Computed values

As1 N4 O4 Sb3 (#1) by r2SCAN+D4 (remark: doubtful: it includes the strain energy of another functional's geometry) => energy of formation -0.12 eV/atom
PtRh5 (P-62m) by r2SCAN meta-GGA => energy of formation 0.05 eV/atom
Bi1 K1 S1 Te1 (#160) by DFT-LDA => energy of formation -0.75 eV/atom
Ag1 B1 S2 (#122) by HSE06 hybrid DFT => energy of formation -0.32 eV/atom
LaY3O (P4/mmm) by DFT (PBEsol) => energy of formation -1.17 eV/atom
ZrCuAl2 (P4/mmm) by HSE06 hybrid DFT => energy of formation -0.46 eV/atom
Al1 Ga1 Pd2 Sr1 (#119) by DFT (PBEsol) => energy of formation -0.68 eV/atom
Ag6 Al1 Ba2 Ga3 (#187) by HSE06 hybrid DFT => energy of formation -0.20 eV/atom
B1 In1 N1 P1 (#26) by r2SCAN meta-GGA => energy of formation -0.18 eV/atom
Pt2 Se7 Te1 Zr2 (#156) by r2SCAN+rVV10 (remark: doubtful: it includes the strain energy of another functional's geometry) => energy of formation -0.99 eV/atom
Co2 P2 Zr1 (#139) by r2SCAN+rVV10 => energy of formation -0.95 eV/atom
Br1 C2 I1 La2 N4 (#6) by AM05 => energy of formation -1.21 eV/atom
Ni2 Pd1 Ru1 Si8 (#123) by DFT (PBEsol) => energy of formation -0.42 eV/atom
RbK3Ag4Se4 (I4mm) by HSE06 hybrid DFT => energy of formation -0.77 eV/atom
Ge2 In1 S4 Sc1 Se1 (#8) by DFT (PBEsol) => energy of formation -0.76 eV/atom
Cd2 Ta1 Ti1 (#123) by SCAN+rVV10 (remark: doubtful: it includes the strain energy of another functional's geometry) => energy of formation 0.08 eV/atom
Ni3 Ta4 (#191) by r2SCAN meta-GGA => energy of formation -0.21 eV/atom
Cr1 Hf5 (#123) by DFT (PBEsol) => energy of formation 0.12 eV/atom
Cl2 F4 Rb2 Ti1 (#12) by r2SCAN meta-GGA => energy of formation -3.04 eV/atom
CoGa2Al6 (P-62m) by SevenNet-0 (machine-learned potential) (remark: doubtful: it relaxed to a cell whose proportions differ from the given one's by over 8%) => energy of formation -0.20 eV/atom
C2 Sb1 Si1 Zr4 (#187) by DFT-LDA (remark: doubtful: it includes the strain energy of another functional's geometry) => energy of formation -0.89 eV/atom
As1 Ca1 Pd1 (#187) by HSE06 hybrid DFT (remark: doubtful: it includes the strain energy of another functional's geometry) => energy of formation -1.08 eV/atom
H2 Rb2 S1 (#15) by DFT-LDA => energy of formation -0.83 eV/atom
Mo1 S2 Se2 Sn1 (#187) by SCAN+rVV10 => energy of formation -0.40 eV/atom